Computed values

Calculations on Hf3Ti2C2N3 (Imm2) with HSE06 hybrid DFT (remark: doubtful: it includes the strain energy of another functional's geometry) yield a formation energy of -1.5 eV/atom.

Calculations on Ni2Si3 (P-4c2) with MACE-MPA-0 (machine-learned potential) yield a formation energy of -0.2 eV/atom.

Calculations on YRhAl₅ (P4/mmm) with MS1 yield a formation energy of -0.7 eV/atom.

Calculations on Sc3RuAl3Sn2 (P-62m) with r2SCAN meta-GGA yield a formation energy of -0.7 eV/atom.

With MACE-MPA-0 (machine-learned potential), we obtain for HfZrCuSi₄ (Cmcm) a formation energy of -0.6 eV/atom.

Calculations on Ti₂Ta₂Pt₄Al₃Cu₅ (Fmm2) with DFT (PBEsol) yield a formation energy of -0.4 eV/atom.

With DFT (PBEsol), we obtain for Ba4Sr3CaBi4 (I-42m) a formation energy of -0.7 eV/atom.

Calculations on PuRh3 (Pm-3m) with MACE-MPA-0 (machine-learned potential) yield a formation energy of -0.5 eV/atom. Experiment gives it a formation enthalpy of -198 kJ/mol (298 K, Knudsen effusion mass spectrometry).